DFT results

According to r2SCAN+rVV10, the etch step (*O)3Si(CH3) + HF(g) + HF(g) → (*O)2SiF(CH3) + *OH + HF(g) (HF breaking the Si-O back bond, with a second HF as the proton's relay) on α-cristobalite SiO2(101) with 4.9 Si-CH3 per nm² (1.63 nm² cell) (remark: the saddle covers only a later part of the step; so low a frequency is only rough) has a lower bound on the imaginary frequency of the transition state of 100 cm^-1.